Formula & Space group & Theory & Result \\
\hline
Ag6In5La3 & #71 & r²SCAN & real relative permittivity (n² − k²) at 633 nm -2.4; Im(ε) at 633 nm 18 \\
MoFe2Pt & I-4m2 & r²SCAN & reflectance at 450 nm 60 %; reflectance at 550 nm 57 %; reflectance at 633 nm 57 %; reflectance at 650 nm 57 % \\